{"formula": "β-Si3N4(0001) (6.0 NH2/nm², 6.0 NH/nm²)", "case": "C atom (in C9H17HfN2; bonded to H, 2 C and Hf; one of 5 alike) of the adsorbed product of the step N-H* + HfCp(NMe2)3 → N-Hf(C5H5)(NMe2)2* + HNMe2, coverage 0.67 per nm²", "xc": "r2SCAN ΔSCF on r2SCAN+rVV10 geometries", "remark": "not checked against measurements; the product may have lower forms", "initial-state part of the C 1s shift (relative to C bonded to H, 2 C and Hf in gaseous HfCp(NMe2)3) [eV]": -0.17}
{"formula": "gallium(III) nitride", "sg": "P63mc", "case": "F replacing N at a screw-type threading dislocation with a c-type Burgers vector, Burgers vector [0001], line along [0001], lowest core structure found, one defect per 10.4 Å of line", "xc": "DFT (r2SCAN)", "remark": "this method missed its lab check in Si", "binding energy to the dislocation in charge state +2 (positive = attractive) [eV]": 2.31, "binding energy to the dislocation in charge state +1 (positive = attractive) [eV]": 3.58, "binding energy to the dislocation in charge state 0 (positive = attractive) [eV]": 4.38}
{"formula": "reaction Al(iPr-amd)I* → AlI* + iPr-amd* on Al-terminated NiAl(100)", "case": "iPr-amd: N,N'-diisopropylacetamidinate", "xc": "RPBE//rev-vdW-DF2", "remark": "DFT didn't follow the whole path", "barrier height from the adsorbed reactant to the transition state [eV]": 0.84}
{"formula": "amorphous In-Ga-Zn oxide (In:Ga:Zn = 1:1:4)", "case": "O atom (bonded to 1 Ga and 3 Zn at 1.89 to 2.00 Å), defect-free, quenched sample 6", "xc": "HSE06 on r2SCAN geometries", "remark": "such values missed their lab check; a learned potential made the glass", "oxygen-17 quadrupolar coupling C_Q [MHz]": -2.37}
{"formula": "pristine TiN(100)", "case": "O atom (in OS; bonded to S, and to Ti of the surface) of reacted SOCl2 (split into OS (on Ti) and 2 × Cl (on Ti)), coverage 0.86 per nm²", "xc": "r2SCAN on r2SCAN+rVV10 geometries", "remark": "other products may be lower", "initial-state Bader charge of O (no core hole) [e]": -1.10, "Bader atomic charge q(O) in the core-hole final state, hole charge counted [e]": -0.73, "Bader electrons gained by the adsorbate upon core-hole creation (overestimates the charge transfer)": 0.75}
{"formula": "reaction Ir(hfac)(CO)2* → Ir(hfac)(CO)* + CO* on Ir(100)", "case": "hfac: hexafluoroacetylacetonate", "xc": "rev-vdW-DF2", "remark": "this method puts whole depositions too far uphill; a bond is so stretched that an adsorbate may be little more than its pieces", "reaction energy with each species adsorbed separately [eV]": -0.83}
{"formula": "SiO2 layer on the 4H-SiC(11-20) surface", "case": "O vacancy (charge 0; 2.0 Å into the amorphous SiO2 from the interface; nearest its centre are Si at 1.4 Å, Si at 1.6 Å and O at 2.1 Å) in a stack", "xc": "PBEsol on HSE06 geometries", "remark": "atoms' shifts narrowly missed their lab check; one small model of the interface", "initial-state Si 2p binding energy shift due to the defect, for a single atom 1.4 Å from the defect centre [eV]": -0.29, "initial-state Si 2p binding energy shift due to the defect, for a single atom 1.6 Å from the defect centre [eV]": -0.30, "initial-state O 1s binding energy shift due to the defect, for a single atom 2.1 Å from the defect centre [eV]": 0.04, "initial-state O 1s binding energy shift due to the defect, for a single atom 2.5 Å from the defect centre [eV]": -0.04, "initial-state O 1s binding energy shift due to the defect, for a single atom 2.6 Å from the defect centre [eV]": -0.04, "initial-state O 1s binding energy shift due to the defect, for a single atom 2.7 Å from the defect centre [eV]": -0.06}
{"formula": "the reaction Al(C2H5)3Cl* + RuCl(CO)3* → Al(C2H5)2Cl* + Ru(C2H5)Cl(CO)3* on Al/Ru-terminated RuAl(110)", "xc": "harmonic transition-state theory on optB88-vdW//rev-vdW-DF2", "remark": "the same calculation in rev-vdW-DF2 missed its lab check on barriers; a bond is so stretched that an adsorbate may be little more than its pieces; a lower path, on which other bonds change too, may exist; the barrier may be far too high, as the path may not begin at the reactant's lowest pose; only an estimate, as no saddle converged", "log10 of the forward rate constant in site⁻¹ s⁻¹ at 200 °C and unit coverages": -8.1, "log10 of the forward rate constant in site⁻¹ s⁻¹ at 300 °C and unit coverages": -4.6, "log10 of the forward rate constant in site⁻¹ s⁻¹ at 400 °C and unit coverages": -2.1}
{"formula": "amorphous oxide with a metal composition of In:Ga:Zn = 4:2:3", "case": "In atom (neighbours O at 2.09, 2.10 and 2.13 Å; nearest metal Ga at 3.29 Å; 1.86 Å from the defect) with the most spin in its sphere at an O vacancy holding one H (charge 0; as H on metal; the missing O was bonded to 3 In and 1 Zn; nearest metals In at 1.9 Å, In at 2.4 Å, Zn at 2.5 Å, In at 2.6 Å and Zn at 3.6 Å)", "xc": "LAK on r2SCAN geometries", "remark": "a learned potential made the glass; it may ionize in a larger cell; this form is never the stable one in HSE06", "l = 0 component of the spin population in the atom's PAW augmentation sphere [electrons]": 0.218, "p-orbital spin population in the atom's PAW sphere [electrons]": 0.100, "nd↑ − nd↓ in the atom's PAW sphere [electrons]": -0.011}
{"formula": "gallium(III) arsenide", "case": "sulfur on the arsenic site complexed with a vacant gallium site, charge -1, spin 1/2, about Cs symmetry, nucleus: As with 4 Ga at 2.45 to 2.47 Å, 4.17 Å from the atom with the most spin, mean of 2 alike", "xc": "hybrid DFT (HSE06)", "spin-up minus spin-down electron count in the atom's Voronoi cell [electrons]": 0.021, "p-orbital spin population in the atom's PAW sphere [electrons]": 0.013}
{"formula": "added chlorine atom in amorphous W2N", "case": "in one cell, at the most stable site, with nearby atoms W 2.54, W 2.56, W 2.63, N 2.79, N 2.82, W 3.00, W 3.13, W 3.17 Å away, without zero-point energy", "xc": "RPBE on rescaled r2SCAN geometries", "remark": "not checked against measurements; the glass itself settled at a site, which makes this unsure; a cell of the glass isn't fully settled; a most stable site has a host atom moved to another place, and a lower one may have been missed; a learned potential made the glass", "energy of solution per solute atom at the most favorable site with respect to gas-phase Cl2 [eV]": 0.05}
{"formula": "an extra Rb atom in porous organosilicate glass (SiCOH) with two methyl groups to three Si", "case": "charge +1, mean over cells", "xc": "DD-PBE0 on r2SCAN geometries", "remark": "not checked against measurements; the glass is a bond-switching model", "energy barrier to migrate 10 Å from the most stable site [eV]": 0.51}
{"formula": "a-In-Ga-O (cation ratio In:Ga = 1:5)", "case": "Ga atom (bonded to 5 O at 1.88 to 2.05 Å), defect-free, quenched sample 4", "xc": "DFT (r2SCAN)", "remark": "such values missed their lab check; a learned potential made the glass", "⁷¹Ga quadrupolar coupling constant C_Q [MHz]": -18.2, "quadrupolar asymmetry parameter ηQ": 0.18}
{"formula": "H-terminated Si(110) (one H per surface Si atom)", "case": "etch step (*Si)(*SiH)2SiI + I2(g) → (*SiH)2SiI2 + *SiI (I2 breaking the Si-Si back bond), 1.25 nm² cell", "xc": "HSE06-D3(BJ)//r2SCAN+rVV10", "remark": "not checked against measurements", "E(product) − E(separated reactants) at the best site found [eV]": -0.09}
{"formula": "amorphous HfO2 with 6.7 F atoms/nm²", "case": "surface Hf atom (bonded to 7 O, and to O of the adsorbate; 4.6 Å below the adsorbate-free surface's top heavy atom) beside reacted HCOOH (split into CHO2 (on Hf) and H (on O)), coverage 0.84 per nm²", "xc": "PBEsol ΔSCF on r2SCAN+rVV10 geometries", "remark": "its lab check passed, but had no case like this; one small patch, and a learned potential made the glass; the surface is metastable, as it has a lower form; its calibration, in a metal, may not carry over; other products may be lower; less sure for a transition metal in a compound", "Hf 4f7/2 binding energy (referenced to the vacuum level of the adsorbate-free surface, calibrated to one measured line) [eV]": 21.38}
{"formula": "α-cristobalite SiO2(101) with 4.9 single silanols per nm²", "case": "Si atom (in C4H12NO3Si; bonded to H, O and N, and to O of the surface) of the adsorbed product of the step O-SiH2(NHtBu)* + O3 → O-SiH(NHtBu)(OOOH)* (earlier: SiH2(NHtBu)2 binds at O-H and loses NHtBu as tBuNH2), coverage 0.61 per nm²", "xc": "r2SCAN on r2SCAN+rVV10 geometries", "remark": "the product may have lower forms", "initial-state Bader charge of Si (no core hole) [e]": 3.02, "Bader atomic charge q(Si) in the core-hole final state, hole charge counted [e]": 2.90, "Bader electrons gained by the adsorbate upon core-hole creation (overestimates the charge transfer)": 0.23}
{"formula": "interstitial H in amorphous In-Sn-Zn oxide (In:Sn:Zn = 4:1:1)", "case": "150-atom sample no. 6", "xc": "HISS + transition-state theory with r2SCAN prefactors", "remark": "a learned potential made the glass; the activation energy is too high, to judge by measurements on In-Ga-Zn oxides", "activation energy for defect diffusion (charge +1, 100–400 °C) [eV]": 1.68, "base-10 logarithm of the diffusivity prefactor D0 in cm²/s in the +1 charge state, 100–400 °C": -0.2}
{"formula": "SnS-type Janus monolayer Ge2STe having Ge–S atoms on the top face and Ge–Te atoms on the bottom face", "case": "uniform polarization reversal at fixed lattice, s is the path length over all atoms", "xc": "r2SCAN+rVV10", "remark": "not checked against measurements; the gap closes away from the polar form, so it's sensitive to the k-mesh", "energy at reaction coordinate s = 0.4 Å with respect to the initial structure [meV per 4-atom cell]": 205.4, "energy at reaction coordinate s = 0.84 Å with respect to the initial structure [meV per 4-atom cell]": 288.0, "energy at reaction coordinate s = 1.26 Å with respect to the initial structure [meV per 4-atom cell]": 259.1, "energy at reaction coordinate s = 1.66 Å with respect to the initial structure [meV per 4-atom cell]": 101.7, "energy at reaction coordinate s = 1.93 Å with respect to the initial structure [meV per 4-atom cell]": 211.6, "energy at reaction coordinate s = 2.3 Å with respect to the initial structure [meV per 4-atom cell]": 299.8}
{"formula": "In3AlAs4", "sg": "P-43m", "case": "Pt on In's site, an ordered alloy", "xc": "DD-RSH-CAM", "remark": "spin-orbit coupling matters here, and is left out; less sure for a partly filled d or f shell", "ε(+/0) − Ev [eV]": 0.24, "donor ionization energy (+/0) [eV]": 0.92, "acceptor ionization energy (0/−) [eV]": 0.65, "Ec − ε(0/−) [eV]": 0.50}
{"formula": "reaction Si2Cl6* → 2 SiCl3* on Si-terminated IrSi(011) (axes b < a < c) precovered with 7.6 Si per nm²", "case": "1.57 nm² cell", "xc": "RPBE//rev-vdW-DF2", "remark": "only an estimate, as no saddle converged", "apparent activation energy relative to the gas-phase reactant [eV]": 1.86}
{"formula": "bilayer of H-WSTe (S-W-Te from the bottom) in AbA CaC stacking", "case": "sites lettered from the bottom, anions in capitals", "xc": "optB86b-vdW", "remark": "not checked against measurements; rough, as the gap is nearly or fully closed", "out-of-plane potential difference (top minus bottom, in vacuum) [mV]": 2645.0, "interlayer shear mode of rigid layers [cm⁻¹]": 12.4, "rigid-layer compressional mode frequency [cm⁻¹]": 25.2}
{"formula": "F-terminated Ge(100)-(2×1) (one F per dimer atom)", "case": "etch step (*Ge)2(*GeF)GeF + Br2(g) → (*Ge)2GeBrF + *GeBrF (Br2 breaking the Ge-Ge dimer bond), 1.28 nm² cell", "xc": "r2SCAN+rVV10", "outward dipole moment of the cell with the products adsorbed, relative to the unreacted surface [e Å]": 0.35}
{"formula": "one Zr atom on free-standing monolayer 1H-WS2 with two neighbouring empty S columns", "xc": "r2SCAN+rVV10", "remark": "this method missed its lab check", "relative energy of the permeation transition state (reference: isolated atom) [eV]": -3.04, "formation energy of the pass-through transition state, referenced to bulk Zr [eV]": 2.92, "energy at the top of the pass-through path measured from the adatom state on the pristine monolayer [eV]": -0.81}
{"formula": "gallium(III) phosphide", "case": "cadmium on the gallium site complexed with magnesium on the gallium site, charge -1, spin 1/2, about Cs symmetry, nucleus: P with 3 Ga at 2.33 to 2.35 Å and 1 Cd at 2.52 Å, 3.92 Å from the atom with the most spin", "xc": "r2SCAN on HSE06 geometries", "remark": "the isotropic part lacks core polarization", "A_iso(³¹P) [MHz]": 83.5, "³¹P anisotropic hyperfine coupling constant b (A∥ = a + 2b) [MHz]": 49.3}
{"formula": "Ti2N", "sg": "P42/mnm", "case": "Sc migration by the vacancy mechanism, on Ti's site, paired with a vacancy of Ti", "xc": "PBEsol on r2SCAN geometries", "remark": "the same calculation in r2SCAN missed its lab check", "activation energy of diffusion at a fixed vacancy concentration [eV]": 2.28}
{"formula": "HZO", "sg": "Pc", "case": "nitrogen on the oxygen site complexed with silicon on the hafnium site, polar orthorhombic phase, Hf and Zr in alternate (001) planes, charge +3, on the O site with 2 Hf at 2.04 to 2.13 Å and 1 Zr at 2.17 Å, atom: Si with 4 O at 1.69 to 1.80 Å and 1 N at 1.81 Å, part of the defect", "xc": "r2SCAN ΔSCF", "remark": "such values missed their lab check; the frozen core may make Si's shifts 10 to 20% too large", "Si 2p binding energy minus that of silicon substituting for hafnium in charge state 0 [eV]": 0.24, "initial-state Si 2p binding-energy shift with respect to the Si_Hf defect with charge 0 [eV]": 0.53, "final-state contribution to the Si 2p core-level shift relative to Si on the Hf site in charge state 0 [eV]": -0.29}
{"formula": "Si–O bond cleavage in Si(CH2CH2CF3)(CH3)2-OSiH3 (silylated oxide or low-k film cluster model) by OH⁻ in aqueous solution", "case": "3 further explicit waters, etchant at 1 mol/L, associative path", "xc": "ωB97M-V/SMD//B3LYP-D4", "remark": "this method missed its lab check", "overall free-energy barrier ΔG‡ (25 °C, largest climb from the reactants or any earlier minimum) [kJ/mol]": 69.7, "lg(k/s⁻¹) per bond from Eyring theory at 25 °C and c(etchant) = 1 mol/L": 0.6, "log_10 of the per-bond second-order Eyring rate constant (M⁻¹ s⁻¹) at 25 °C in the dilute limit": 0.6}
{"formula": "amorphous oxide with a metal composition of In:Ga:Zn = 2:3:1", "case": "Ga atom (bonded to 4 O; to 5 O without the defect; 3.82 Å from the defect) at an O vacancy (charge 0; the missing O was bonded to 1 In, 1 Ga and 2 Zn; nearest metals Ga at 1.3 Å, Zn at 1.8 Å, Zn at 1.9 Å, In at 2.4 Å and In at 3.3 Å)", "xc": "DFT (r2SCAN)", "remark": "not checked against measurements; a learned potential made the glass; with the core hole its sign may differ", "ΔEB(Ga 1s, initial state) with respect to the pristine-film Ga average [eV]": -0.07, "Ga 1s BE shift (initial state only, same atom, defective minus pristine) [eV]": -0.10}
{"formula": "amorphous oxide with a metal composition of In:Ga:Zn = 2:1:2", "case": "O atom (bonded to 3 In and 1 Zn at 2.09 to 2.49 Å), defect-free, quenched sample 6", "xc": "HSE06 on r2SCAN geometries", "remark": "such values missed their lab check; a learned potential made the glass", "oxygen-17 quadrupolar coupling C_Q [MHz]": 4.99}
{"formula": "aluminum nitride", "case": "carbon on the nitrogen site complexed with oxygen on the nitrogen site, charge +1, spin 1/2, about C1 symmetry, nucleus: Al with 3 N at 1.86 to 1.89 Å and 1 C at 2.04 Å, 2.04 Å from the atom with the most spin", "xc": "DD-PBE0 on HSE06 geometries", "aluminum-27 nuclear quadrupole coupling eQV_zz/h [MHz]": 10.9, "spin-up minus spin-down electron count in the atom's Voronoi cell [electrons]": 0.086}
{"formula": "ditantalum nitride", "sg": "P-3m1", "case": "isolated 2.45 nm thick (0001) slab, 15 atomic layers, both faces Ta-terminated and cut 1.26 Å above the next N layer", "xc": "DFT (r2SCAN)", "remark": "not checked against measurements", "energy per atom relative to the bulk crystal at 0 K [eV atom⁻¹]": 0.210, "(E − E_bulk)/A at 0 K (A the nominal surface area) [J/m²]": 3.09}
{"formula": "missing O atom near the interface of a SiO2 film on Si(111)", "case": "0.6 Å into the amorphous SiO2 from interface 1, at a site bonded to 2 Si", "xc": "hybrid DFT (HSE06)", "remark": "one site in one model", "net spin moment, q = +2 [Bohr magnetons]": 0.00, "minimum Si–Si distance across the vacancy (q = +2) [Å]": 4.32}